Computed values

DFT (r2SCAN) gives Mg2ZnC3N6 in C2/m a mean bond length at the Mg site for 6-fold coordination of 2.187 Å and a mean bond length at the Zn site for 6-fold coordination of 2.187 Å.
DFT (r2SCAN) predicts that Ba3MgZn2Cu6 in C2/m has a mean bond length at the Mg site for 6-fold coordination of 2.606 Å and a mean bond length at the Zn site for 6-fold coordination of 2.526 Å.
hybrid DFT (HSE06) gives Mg5HgO6 in C2/m a mean bond length at the Mg site for 6-fold coordination of 2.145 Å.
DFT (r2SCAN) gives Mg5AsP7 in Cm a mean bond length at the Mg site for 6-fold coordination of 2.743 Å.